Ga2MnMo3C2 [P3m1] / PET-OMat-S (machine-learned potential) / shear modulus (Hill average) 88.90 GPa / Young's modulus (Hill average) 225.6 GPa / elastic constant C11 262.2 GPa / elastic constant C12 93.17 GPa / elastic constant C13 125.8 GPa / elastic constant C33 251.8 GPa
Cu3BeS4 [P-43m] / SevenNet-0 (machine-learned potential) / shear modulus (Hill average) 20.55 GPa / Young's modulus (Hill average) 57.60 GPa / elastic constant C11 114.3 GPa / elastic constant C12 89.45 GPa / elastic constant C44 28.78 GPa / Poisson's ratio (Hill average) 0.402